Computed values

ScRhIrSn in I-4m2
functional: DFT (r2SCAN)
reflectance at 450 nm: 44 %
reflectance at 550 nm: 46 %
reflectance at 633 nm: 53 %
reflectance at 650 nm: 55 %

Y12Pd6Al in Im-3
functional: DFT (r2SCAN)
reflectance at 450 nm: 56 %
reflectance at 550 nm: 54 %
reflectance at 633 nm: 56 %
reflectance at 650 nm: 56 %

Ba2PdIn7 in P-4m2
functional: DFT (r2SCAN)
reflectance at 450 nm: 60 %
reflectance at 550 nm: 59 %
reflectance at 633 nm: 60 %
reflectance at 650 nm: 61 %

EuCu2Ge2 in I4/mmm
functional: DFT (r2SCAN)
reflectance at 450 nm: 40 %
reflectance at 550 nm: 45 %
reflectance at 633 nm: 45 %
reflectance at 650 nm: 43 %

Ag4Zn in I4/m
functional: DFT (r2SCAN)
reflectance at 450 nm: 66 %
reflectance at 550 nm: 94 %
reflectance at 633 nm: 96 %
reflectance at 650 nm: 96 %

Mg2Pd3Au in Cmmm
functional: DFT (r2SCAN)
reflectance at 450 nm: 54 %
reflectance at 550 nm: 56 %
reflectance at 633 nm: 62 %
reflectance at 650 nm: 63 %

BaPd8P4 in I4/m
functional: DFT (r2SCAN)
reflectance at 450 nm: 41 %
reflectance at 550 nm: 57 %
reflectance at 633 nm: 60 %
reflectance at 650 nm: 61 %

Pr2Ni5B4 in C2/m
functional: DFT (r2SCAN)
reflectance at 450 nm: 46 %
reflectance at 550 nm: 47 %
reflectance at 633 nm: 52 %
reflectance at 650 nm: 53 %

LaIr2Si4 in Pnma
functional: DFT (r2SCAN)
reflectance at 450 nm: 48 %
reflectance at 550 nm: 45 %
reflectance at 633 nm: 44 %
reflectance at 650 nm: 44 %

Sr2Mg4Au3Zn in P-4m2
functional: DFT (r2SCAN)
reflectance at 450 nm: 77 %
reflectance at 550 nm: 77 %
reflectance at 633 nm: 76 %
reflectance at 650 nm: 74 %

LaIn2Ge2 in P-3m1
functional: DFT (r2SCAN)
reflectance at 450 nm: 52 %
reflectance at 550 nm: 55 %
reflectance at 633 nm: 52 %
reflectance at 650 nm: 53 %

Pd5Ga3 in Cmmm
functional: DFT (r2SCAN)
reflectance at 450 nm: 56 %
reflectance at 550 nm: 58 %
reflectance at 633 nm: 57 %
reflectance at 650 nm: 57 %

Ta4Pd2N in Fd-3m
functional: DFT (r2SCAN)
reflectance at 450 nm: 49 %
reflectance at 550 nm: 55 %
reflectance at 633 nm: 53 %
reflectance at 650 nm: 53 %

MgAgAu2Zn in P21/m
functional: DFT (r2SCAN)
reflectance at 450 nm: 70 %
reflectance at 550 nm: 74 %
reflectance at 633 nm: 77 %
reflectance at 650 nm: 78 %

Pd5BiAs in P4/mmm
functional: DFT (r2SCAN)
reflectance at 450 nm: 51 %
reflectance at 550 nm: 58 %
reflectance at 633 nm: 59 %
reflectance at 650 nm: 59 %

Ba2PdCuZn6 in Fm-3m
functional: DFT (r2SCAN)
reflectance at 450 nm: 60 %
reflectance at 550 nm: 58 %
reflectance at 633 nm: 54 %
reflectance at 650 nm: 54 %

ordered In0.0625Ga0.875Al0.0625 in Amm2
functional: DFT (r2SCAN)
reflectance at 450 nm: 93 %
reflectance at 550 nm: 93 %
reflectance at 633 nm: 93 %
reflectance at 650 nm: 93 %

Ir3Cu in R-3m
functional: DFT (r2SCAN)
reflectance at 450 nm: 68 %
reflectance at 550 nm: 76 %
reflectance at 633 nm: 78 %
reflectance at 650 nm: 78 %

NdIr2 in Fd-3m
functional: DFT (r2SCAN)
reflectance at 450 nm: 60 %
reflectance at 550 nm: 65 %
reflectance at 633 nm: 69 %
reflectance at 650 nm: 69 %

LaCuGaGe2 in I-4m2
functional: DFT (r2SCAN)
reflectance at 450 nm: 57 %
reflectance at 550 nm: 55 %
reflectance at 633 nm: 59 %
reflectance at 650 nm: 59 %

NbCoRhGa in F-43m
functional: DFT (r2SCAN)
reflectance at 450 nm: 55 %
reflectance at 550 nm: 57 %
reflectance at 633 nm: 53 %
reflectance at 650 nm: 52 %

Ni5Ge3 in Cmmm
functional: DFT (r2SCAN)
reflectance at 450 nm: 44 %
reflectance at 550 nm: 49 %
reflectance at 633 nm: 53 %
reflectance at 650 nm: 54 %

Ni2PtP in Cmcm
functional: DFT (r2SCAN)
reflectance at 450 nm: 45 %
reflectance at 550 nm: 50 %
reflectance at 633 nm: 56 %
reflectance at 650 nm: 57 %

Mg5Au6In in Immm
functional: DFT (r2SCAN)
reflectance at 450 nm: 86 %
reflectance at 550 nm: 86 %
reflectance at 633 nm: 85 %
reflectance at 650 nm: 85 %